Computed values

rhombohedral Ba2SeTe (space group R-3m, #166), tellurium-site antimony (Sb_Te), 1/7 substitution / PBEsol / M_tot per cell: 1 Bohr magnetons / maximum atom-resolved spin moment: 0.514 Bohr magnetons
monoclinic NbTaLu2O8 (space group P2, #3), lutetium-site titanium (Ti_Lu) (site 2 of 2), 1/4 substitution / PBEsol / M_tot per cell: 1 Bohr magnetons / maximum atom-resolved spin moment: 0.536 Bohr magnetons